First-principles data

Q: What does r²SCAN give for a (101)-oriented surface of La₂SbO₂ [I4/mmm] (11.5 Å thin film)?
A: The near-Fermi-level density of states (DOS, window half-width ≈ 0.2 eV) is 0.099 states/eV per atom.

Q: What does r2SCAN+D3(BJ) give for a nanosheet of TaHfSe₂Te₂ [P2/m] (thickness of 3 layers)?
A: The near-Fermi-level density of states (DOS, window half-width ≈ 0.2 eV) is 0.437 states/eV per atom.

Q: What does DD-PBE0 give for Ti substituting for Sb in Na2ScSbTe4 [P2/m] (1 in 4)?
A: The M_tot per cell is 1 μ_B and the maximum local spin moment is 0.883 μ_B.

Task: estimate the PBEsol+D3(BJ) result for Cl substituting for O in a sheet of TeO3 (1 in 24) (remark: doubtful: it includes the strain energy of another functional's geometry).
Answer: energy of substitution 1.78 eV

Task: estimate the r²SCAN result for Te(Se) in ordered PbCdS₁.₅Se₀.₅ [R3̄m] (1 out of 4).
Answer: energy of substitution 0.73 eV

Q: What does LDA give for BiInCuCo [Pmc2₁]?
A: The near-Fermi-level density of states (DOS, window half-width ≈ 0.2 eV) is 0.727 states/eV per atom.

Task: estimate the r2SCAN+D3(BJ) result for a nanosheet of VTi₂Hf₂Se₁₀ [C2/m] (1L).
Answer: work function 5.80 eV

Task: estimate the r²SCAN result for Na(Ge) in Ge₂N₂O [Cm] (1 out of 12) (remark: doubtful).
Answer: maximum local spin moment 0.693 μ_B

Task: estimate the r2SCAN+D3(BJ) result for a (112̄0)-oriented surface of SnY₂C [R3̄m] (3.6 Å thin film).
Answer: near-Fermi-level density of states (DOS, window half-width ≈ 0.2 eV) 0.458 states/eV per atom

Q: What does r2SCAN+rVV10 give for P(O) (site 2 of 3) in SnMn₄O₈ [C2/m] (1 out of 16) (remark: not the ground state)?
A: The M_tot per cell is 33 μ_B and the maximum local spin moment is 4.336 μ_B.

Q: What does HSE06 give for Cu substituting for In in corundum-type In2O3 [R-3c] (6.25% Cu)?
A: The theoretical largest spacing between adjacent energy levels near the Fermi level is 2.607 eV, the theoretical occupied-unoccupied gap is 2.607 eV, the M_tot per cell is 2 μ_B and the maximum local spin moment is 1.072 μ_B.
In experiments on undoped In2O3 (corundum type, R-3c), the band gap is 3.0 eV (approximate).

Q: What does r²SCAN give for Cl(Ge)[0] in MnGeCl₄ [C2/m] (36-atom supercell)?
A: The M_tot per cell is 29 μ_B and the maximum local spin moment is 4.538 μ_B.